DFT results

PBEsol on HSE06 geometries predicts that Au on Zr's site in monoclinic ZrO2 [P21/c] (charge 0, spin 1/2, about C1 symmetry, nucleus: Zr with 7 O at 2.08 to 2.18 Å, 2.08 Å from the atom with the most spin) (remark: this charge is never the stable one; the isotropic part lacks core polarization) has an axial hyperfine parameter b of ⁹¹Zr (defined by A∥ = a + 2b) of -0.42 MHz. r²SCAN predicts that migration of the C_O–V_O pair in quartz-type GeO₂ (path: the lowest for long-range travel along one line, charge -2) (remark: a rival form or path lies close; not checked against measurements) has a lowest principal component of the activation elastic dipole tensor, transition state minus the orientation average of the ground state (positive if the crystal expands) of -7.7 eV, an intermediate principal value of the saddle-point elastic dipole tensor relative to the orientation-averaged ground state (positive = expansive) of 4.3 eV and a largest principal value of the saddle-point elastic dipole tensor relative to the orientationally averaged ground-state dipole tensor (positive for lattice expansion) of 9.9 eV. r²SCAN predicts that a pair made of interstitial H and Ti substituting for Hf in HfO₂ [Pca2₁, no. 29] (charge +1, C1 symmetry, local vibrational mode: the highest of 3, mainly a stretch of O-H) (remark: rough, as the stretch pulls hard on its neighbours) has a H→D isotope shift of the defect's harmonic vibrational frequency of -947.0 1/cm, a harmonic frequency ratio r = ω(H)/ω(D) for deuterium substitution of the defect's hydrogen of 1.375 and a ¹⁶O → ¹⁸O isotope shift of the harmonic frequency for an O atom 0.98 Å from the defect H atom of -11.0 1/cm. PBEsol on r2SCAN geometries predicts that vacancy-mediated vanadium diffusion in NbSi₂ [P6₂22, no. 180] (on Nb's site, paired with a vacancy of Nb) (remark: the same calculation in r2SCAN missed its lab check; an upper bound) has an activation energy of diffusion at a fixed vacancy concentration of 4.87 eV.